Calculated properties

NaCr₂S₄ (001) (P2/m, No. 10) | DFT-r2SCAN | workfunction 2.94 eV
Hf₂ZrB₆ (112̄6) (P6/mmm, No. 191) | DFT-r2SCAN | workfunction 3.88 eV
Hf₆N₅ (131) (C2/m, No. 12) | DFT-r2SCAN | workfunction 2.61 eV
yuanjiangite (AuSn), (101̄2)-oriented surface | DFT-r2SCAN | workfunction 4.65 eV
ScFe2Si2 (I4/mmm), (001) surface | DFT-r2SCAN | workfunction 3.26 eV
ThCu₂Sn (101̄2) (P6₃/mmc, No. 194) | DFT-r2SCAN | workfunction 3.65 eV
YV6Sn6 (P6/mmm), (0001) surface | r2SCAN+rVV10 | workfunction 5.02 eV
Co2Al9 (P21/c), (10-2) surface, no spin | DFT-r2SCAN | workfunction 4.12 eV
D023 MnPd₃ (116) | DFT-r2SCAN | workfunction 4.65 eV
IrAg₈ (301) (I4/mmm, No. 139) | DFT-r2SCAN | workfunction 4.58 eV
Ho₄InSe₂ (011) (Cmcm, No. 63) | r2SCAN+rVV10 | workfunction 2.84 eV
Ru₄Ir₅ (100) (I4/mmm, No. 139) | DFT-r2SCAN | workfunction 4.68 eV